Compound  Space group  System  Functional  Remark  Result
polar orthorhombic (Pca21) Hf₀.₅Zr₀.₅O₂ with Ce on 6.25% of the cation sites  -  (001) film at +3% biaxial strain, one quasi-random Hf15Zr15Ce2O64 cell  r2SCAN  not checked against measurements  lattice constant a 5.445 Å; lattice constant b 5.231 Å; lattice constant c 5.032 Å
BC* → B* + C* on NbSi₂(101̄2) (Si-terminated)  -  -  rev-vdW-DF2  the saddle has no imaginary mode on a rigid slab; the surface itself rearranges; the barrier may be too low, as DFT didn't follow the whole path  B-C distance in the transition state (breaking bond) 2.64 Å; net Bader charge on the adsorbate in the transition state -2.96 e; zero-point correction to the forward barrier -0.05 eV
amorphous SiO2 with 4.1 OH per nm²  -  C atom (in C4H11OSi; bonded to 3 H and C) of the adsorbed product of the step O-H* + SiMe3(OEt) → O-SiMe2(OEt)* + CH4, coverage 0.69 per nm²  PBEsol ΔSCF on r2SCAN+rVV10 geometries  its lab check passed, but had no case like this; one small patch, and a learned potential made the glass; the surface is metastable, as it has a lower form; the product may have lower forms  core-level C 1s binding energy (from the vacuum level of the adsorbate-free surface, calibrated to one measured line) 290.39 eV
PH₃(ads) on a-Al₂O₃, OH site density 7.2 /nm²  -  coverage 0.90 per nm², intact  r2SCAN+rVV10  one small patch, and a learned potential made the glass; the surface is metastable, as it has a lower form  net Bader charge on the adsorbate 0.04 e; vacuum level shift on adsorption -0.50 eV
the aqueous cleavage of the B-N bond of B(OH)2-NHB(NH2)2 (a cluster model of boron nitride) by HF with H3O⁺  -  3 further explicit waters, etchant at 1 mol/L, its parts already together, an alternative to the lowest path found, associative path  LC-ωPBE-D3(BJ)/SMD//B3LYP-D4  this method missed its lab check  Gibbs energy barrier at 25 °C (largest rise from the reactants or any minimum reached first) 52.8 kJ/mol
InGaZnO₄ (amorphous, quench rate = 270 K/ps)  -  Ga atom (bonded to 5 O; 3.49 Å from the defect) at interstitial H (charge -1; as H on metal; nearest metals Ga at 1.6 Å, Zn at 3.0 Å, In at 3.0 Å, Zn at 3.1 Å and Ga at 3.2 Å)  r2SCAN  such values missed their lab check; a learned potential made the glass; usually not the lowest form at this charge; includes a lasting rearrangement of the glass  quadrupole coupling C_Q of ⁷¹Ga -10.2 MHz; field-gradient asymmetry η 0.03
adsorbate-free Cu (111) facet  -  I atom (bonded to 3 Cu of the surface) of reacted HI (split into I (on Cu) and H (on Cu)), coverage 1.14 per nm²  r2SCAN ΔSCF on r2SCAN+rVV10 geometries  its lab check passed, but had no case like this; other products may be lower  core-level I 3d5/2 binding energy (from the Fermi level, calibrated to one measured line) 619.41 eV
dissociative electron attachment to gas-phase NbCl₄(NCO) yielding Cl⁻ and NbCl₃(NCO)  -  -  ωB97M-V//ωB97X-D3(BJ)  not checked against measurements  thermochemical threshold energy at 0 K -0.75 eV
gas-phase dissociation SiCpMe2 → SiCpMe + CH3  -  -  r2SCAN-D4//ωB97X-D3(BJ)  not checked against measurements  bond dissociation energy at 0 K 2.15 eV
P-doped 4H-SiC (P6₃mc, 1.3×10²¹ cm⁻³, 2.78% of Si sites substituted)  -  periodic array of neutral dopants, site beside 4 C (quasi-cubic), at the undoped r2SCAN lattice, site symmetry 3m, no spin-orbit coupling  r2SCAN  the same calculation in HSE06 missed its lab check; another form is close in energy, and other methods may prefer it  optical effective mass of the electrons 0.452 m_e; unscreened plasma energy 2.03 eV
carbon (C)  Fd3̄m, cubic  tungsten interstitial defect, in the lowest form on its migration path  r2SCAN  a rival form or path lies close; this method missed its lab check  relaxation volume (charge 0) 24.3 Å³
gas-phase reaction Si(CH3)3(NHSi(CH3)3) + B(OH)(OSiH3)2 → Si(CH3)3(OB(OSiH3)2) + Si(CH3)3(NH2)  -  second reactant: a molecular model of boron's hydroxyl; surface modeled: silica  ωB97X-D3(BJ)  -  Si-O distance (new bond in the first product) 1.68 Å; Si-O Mayer bond order (new bond in the first product) 1.01; Hirshfeld charge on the Si at the reaction site in the first product 0.46 e; H-N distance (new bond in the second product) 1.01 Å; H-N Mayer bond order (new bond in the second product) 0.95
single Ru atom on free-standing monolayer 1H-MoSe₂ with a V_MoSe3 vacancy complex (one Mo and three neighbouring Se, cut from the upper face)  -  where it lands from below  r2SCAN+rVV10  -  Bader charge of Ru 0.02 e; Hirshfeld moment of Ru 0.37 μB; net spin moment 2 μB; shortest Ru-Se distance 2.39 Å; shortest Ru-Mo distance 2.85 Å
Ir(111) surface, no adsorbates or surface termination groups  -  reaction C5H5* → C5H4* + H* (ligand's decomposition on a metal; following CpH → C5H5* + H), 1.02 nm² cell  RPBE//r2SCAN+rVV10  -  activation barrier 1.25 eV; reverse barrier 0.39 eV
gas-phase ligand exchange Ru(EtCp)(dmpd) + Al(CH3)3 → Ru(dmpd)(CH3) + Al(EtCp)(CH3)2  -  dmpd: 2,4-dimethylpentadienyl  ωB97X-D3(BJ)  -  reaction entropy at 298 K and 1 bar 27.7 J/(mol K); zero-point contribution to the reaction enthalpy -3.3 kJ/mol
wurtzite GaN with In on 33.3% of the cation sites  -  (0001) film at -3% biaxial strain, one quasi-random Ga32In16N48 cell  r2SCAN+rVV10  not checked against measurements  static permittivity perpendicular to c (at fixed strain) 9.98; static permittivity along c (at fixed strain) 11.40
Ru(0001)-(2×2) with 0.25 ML of O in hcp sites  -  surface O atom (bonded to 3 Ru, and to Si of the adsorbate; 0.1 Å above the adsorbate-free surface's top heavy atom) beside intact adsorbed SiH2I2, coverage 0.99 per nm²  RPBE ΔSCF on r2SCAN+rVV10 geometries  its lab check passed, but had no case like this; at best metastable, as a reacted form is lower  core-level O 1s binding energy (from the Fermi level, calibrated to one measured line) 530.83 eV
surface reaction SiH₂Cl₂_ads → SiHCl₂_ads + H_ads on CoSi(100), Co/Si termination  -  -  r2SCAN+rVV10//rev-vdW-DF2  the same calculation in rev-vdW-DF2 missed its lab check; it probably has a faster way to split; the slab's lower magnetic state isn't used  activation barrier from the adsorbed reactant 0.34 eV; energy of the transition state relative to the gas-phase reactant -1.54 eV
wurtzite GaN  P63mc  Be on Ga's site, net spin 1 μB at charge 0 and 0 μB at charge -1  HISS  this level is far from its measurements; from an extrapolated curve; such values missed their lab check  relaxation energy (charge 0, from the geometry of charge -1) 1.23 eV; Huang Rhys factor (charge 0, from the geometry of charge -1) 31
diamond cubic silicon  -  fluorine interstitial defect next to substitutional tin, charge -1, atom: F with 1 Si at 1.82 Å, part of the defect  HSE06 ΔSCF on r2SCAN geometries  such values missed their lab check, which had only other elements; one k-point can split like atoms by about 0.3 eV  core-level F 1s binding-energy shift (relative to interstitial F at charge +1) -4.38 eV
the gas-phase reaction GaH2(NHMe) → GaH3 + HN=CH2  -  -  transition-state theory on PBE0-D3(BJ)  not checked against measurements; the saddle lies below the separated products  log10 of the high-pressure rate constant in s⁻¹ (200 °C) -4.7; log10 of the high-pressure rate constant in s⁻¹ (300 °C) -1.6; log10 of the high-pressure rate constant in s⁻¹ (400 °C) 0.6
gas-phase reaction CF3I → CF2I + F  -  -  PBE0-D3(BJ)  -  bond dissociation enthalpy at 298 K 484.0 kJ/mol; reaction entropy at 298 K and 1 bar 159 J/(mol K)
freestanding anatase (I41/amd) TiO₂ (112) slab with 6 cation layers  -  with 1 × (O replaced by 2 F) on each face per 29 Å² cell  one-shot HSE06 on r2SCAN+rVV10 orbitals and geometries  not checked against measurements; these methods wrongly put other TiO2 phases below rutile  energy relative to the bulk rutile (P42/mnm) phase and free HF and H2O at 0 K -71.9 meV per cation; energy of the crystal that it was cut from relative to the bulk rutile (P42/mnm) phase -90.5 meV per cation
the reaction Ta((CH3)3CN)(N(CH3)2)(NH)* → Ta((CH3)3CN)(NH)* + N(CH3)2* on N-terminated ε-TaN(10-11)  -  -  harmonic transition-state theory on optB88-vdW//rev-vdW-DF2  the same calculation in rev-vdW-DF2 missed its lab check on barriers; the saddle has no imaginary mode on a rigid slab; the barrier may be too low, as DFT didn't follow the whole path  log10 of the forward rate constant in s⁻¹ (200 °C) 0.6; log10 of the forward rate constant in s⁻¹ (300 °C) 2.5; log10 of the forward rate constant in s⁻¹ (400 °C) 3.9; log10 of the backward rate constant in s⁻¹ (300 °C, per site at unit coverages) 5.2
RbTe₂O₆  Fd3̄m, cubic  r2SCAN structure  LAK + Boltzmann transport with a constant mean free path  not checked against measurements; its Fermi surface is small, so slight doping could change this greatly  transverse orbital magnetoresistance Δρ/ρ (averaged over three axes, with field times mean free path at 100 T nm) 9.3 %; transverse orbital magnetoresistance Δρ/ρ (averaged over three axes, with field times mean free path at 1000 T nm) 310 %; longitudinal orbital magnetoresistance Δρ/ρ (averaged over three axes, with field times mean free path at 100 T nm) 1.1 %; longitudinal orbital magnetoresistance Δρ/ρ (averaged over three axes, with field times mean free path at 1000 T nm) 10 %
the gas-phase silylation Ni(tmeda)Cl2 + Si2H6 → Ni(tmeda)(SiH3)Cl + SiH3Cl  -  tmeda: tetramethylethylenediamine  r2SCAN-D4//ωB97X-D3(BJ)  not checked against measurements  activation enthalpy at 298 K (from separated reactants, singlet path) 74.1 kJ/mol
vapor-phase elimination of atomic I from SiHI to give SiH  -  -  B2GP-PLYP-D3(BJ)//ωB97X-D3(BJ)  not checked against measurements  bond dissociation energy at 0 K 2.98 eV
rhombohedral Sb2Te3  R-3m  vanadium (V, which isn't a vacancy) on Sb's site  DD-RSH-CAM  a further charge may be stable; this method missed its lab check  highest stable charge 0.00 e; lowest stable charge -1 e
amorphous In-Zn-O with In:Zn = 1:3  -  O atom (bonded to 1 In and 3 Zn; 2.84 Å from the defect) at an O vacancy holding two H (charge 0; as two H on metals; the missing O was bonded to 1 In and 3 Zn; nearest metals Zn at 1.9 Å, Zn at 2.1 Å, Zn at 2.2 Å, In at 2.3 Å and Zn at 3.0 Å)  r2SCAN  not checked against measurements; a learned potential made the glass; with the core hole its sign may differ  initial-state O 1s binding-energy shift (relative to its element's mean in the defect-free film) -0.30 eV; initial-state O 1s binding-energy shift (relative to the same atom without the defect) -0.13 eV
hafnium orthosilicate (HfSiO₄)  I4₁/amd, tetragonal  hydrogen interstitial defect next to a silicon-site vacancy, charge -3, C1 but nearly Cs symmetry, atom: the defect's H, with 1 O as neighbours  r2SCAN  -  distance H···O (to the nearest acceptor that the O-H faces) 2.01 Å; distance O···O (to the nearest acceptor that the O-H faces) 2.87 Å; angle O-H···O (to the nearest acceptor that the O-H faces) 145 degrees
bare (110) face of molybdenum  -  reaction Mo(cht)(CO)3 → Mo(cht)(CO)2* + CO* (Mo(cht)(CO)3 = tricarbonyl(cycloheptatriene)molybdenum) at a full inhibitor layer of aniline (bound by aniline → C6H6N* + ½ H2; 2.6 per nm²), 1.54 nm² cell, gas at 10 Pa  transition-state theory on r2SCAN+rVV10  not checked against measurements; a higher saddle may lie on the way; from a constrained structure, not a true saddle; with estimated vibrations  log10 of the net rate per site in s⁻¹, ignoring competing reactions (150 °C) -17.3; log10 of the net rate per site in s⁻¹, ignoring competing reactions (250 °C) -14.9; log10 of the net rate per site in s⁻¹, ignoring competing reactions (350 °C) -13.4
the reaction Rh(CH2CHCH2)2(CH2CHCH)* → Rh(CH2CHCH2)2* + CH2CHCH* on Rh(211)  -  -  RPBE//rev-vdW-DF2  this method puts whole depositions too far uphill  reaction energy (each species adsorbed separately) -0.57 eV